We ran HSE06 on Pb5HgSe6 (lead mercury selenide) (space group C2/m, monoclinic) (+0.75% biaxial strain in the (001) plane) and found that its longest Pb–neighbour distance in the first coordination sphere is 3.230 Å and its strain perpendicular to the (001) plane is -0.821 %. We ran r2SCAN on Pb4GaTaO8 (space group Cmmm) and found that its longest Pb–neighbour distance in the first coordination sphere is 2.789 Å. We ran HSE06 on Pb3SnSe4 (lead tin selenide) (space group C2/m, monoclinic) (at 2 GPa) and found that its longest Pb–neighbour distance in the first coordination sphere is 3.057 Å and its change in cell volume is -3.558 %. We ran r2SCAN on CdPb2ZnO4 (space group Imm2) and found that its longest Pb–neighbour distance in the first coordination sphere is 2.361 Å. We ran r²SCAN+rVV10 on PbIn2Cl2Br2 (space group C2/m, monoclinic) (-2.4% biaxial strain in the (001) plane) and found that its longest Pb–neighbour distance in the first coordination sphere is 3.011 Å and its strain perpendicular to the (001) plane is 3.831 %. When Pb2FeTaO6 (space group Pmm2) is calculated with r2SCAN (remark: not the ground state), the longest Pb–neighbour distance in the first coordination sphere is 3.217 Å. When PbSnSeTe (space group Pmm2) (+2.4% biaxial strain in the (001) plane) is calculated with r2SCAN, the longest Pb–neighbour distance in the first coordination sphere is 3.278 Å and the strain perpendicular to the (001) plane is -1.584 %. When PbNb6S16 (lead niobium sulfide) (space group Amm2, orthorhombic) (at 4 GPa) is calculated with r2SCAN, the longest Pb–neighbour distance in the first coordination sphere is 3.104 Å and the change in cell volume is -6.869 %. When PbGe3O8 (space group C2/m, monoclinic) (-1.6% uniaxial strain along [010]) is calculated with r2SCAN, the longest Pb–neighbour distance in the first coordination sphere is 2.151 Å and the average lateral strain is 0.604 %. We ran HSE06 on Pb3Mg2S3Se2 (space group Imm2, orthorhombic) (+2% biaxial strain in the (001) plane) and found that its longest Pb–neighbour distance in the first coordination sphere is 3.165 Å and its strain perpendicular to the (001) plane is -1.333 %. When Cs2PbZn2S4 (space group C2/m) (+1.6% biaxial strain in the (001) plane) is calculated with r2SCAN, the longest Pb–neighbour distance in the first coordination sphere is 3.131 Å and the strain perpendicular to the (001) plane is -1.100 %. When TlPbI3 (thallium lead iodide) (space group Cmcm, orthorhombic) (+3.6% biaxial strain in the (001) plane) is calculated with r2SCAN, the longest Pb–neighbour distance in the first coordination sphere is 3.297 Å and the strain perpendicular to the (001) plane is -2.606 %.